First-principles data

Sc2Zn15Ga2 (R-3m) was studied in r²SCAN, where its number of 3d electrons per scandium atom in filled states equals 2.3, its DOS-weighted average of E − EF over occupied Sc 3d states equals -1.85 eV, its number of 3d electrons per zinc atom in filled states equals 10, its DOS-weighted average of E − EF over occupied Zn 3d states equals -8.09 eV, its number of 4s electrons per gallium atom in filled states equals 1.4 and its DOS-weighted average of E − EF over occupied Ga 4s states equals -6.98 eV.

Within r²SCAN, SrAu3Al2 (Cmcm) is found to have a L* (CIELAB colour) of 78, a CIE 1976 a* coordinate of -1, a CIELAB b* of 3 and a colour coordinate C* (CIELAB) of 4.

Within r²SCAN, HfIrAl2 (Cmcm) is found to have a theoretical electronic band gap of 0.00 eV.

Ba3Pt3Zn2 (Cmcm) was studied in r²SCAN, where its DOS at EF equals 0.45 per eV per atom.